{"compound": "Ca4Pd2Au5", "space_group": "P2/m", "method": "r2SCAN meta-GGA", "D(EF) [per eV per atom]": 0.29}
{"compound": "BaMg3Ge2", "space_group": "C2/m", "method": "r2SCAN meta-GGA", "D(EF) [per eV per atom]": 0.32}
{"compound": "Dy2PtAl6Si4", "space_group": "R-3m", "method": "r2SCAN meta-GGA", "D(EF) [per eV per atom]": 0.21}
{"compound": "KCuMnBr5", "space_group": "C2/c", "method": "r2SCAN+U+rVV10", "D(EF) [per eV per atom]": 0.077}
{"compound": "TaVP4", "space_group": "Cm", "method": "r2SCAN meta-GGA", "D(EF) [per eV per atom]": 0.055}
{"compound": "BaEuZn2O2Se2", "space_group": "P3m1", "method": "r2SCAN meta-GGA", "D(EF) [per eV per atom]": 0.21}
{"compound": "Zr4FeCoAs2", "space_group": "Pm", "method": "r2SCAN meta-GGA", "D(EF) [per eV per atom]": 0.54}
{"compound": "Ba3PtIn3", "space_group": "C2/m", "method": "r2SCAN meta-GGA", "D(EF) [per eV per atom]": 0.75}
{"compound": "DyMgAg", "space_group": "P-62m", "method": "r2SCAN meta-GGA", "D(EF) [per eV per atom]": 0.75}
{"compound": "Y6Pt2N", "space_group": "P21/c", "method": "r2SCAN meta-GGA", "D(EF) [per eV per atom]": 1.00}
{"compound": "La2Pd6As3", "space_group": "P-62m", "method": "r2SCAN meta-GGA", "D(EF) [per eV per atom]": 0.33}
{"compound": "Sc6C3S2", "space_group": "C2/m", "method": "r2SCAN meta-GGA", "D(EF) [per eV per atom]": 0.31}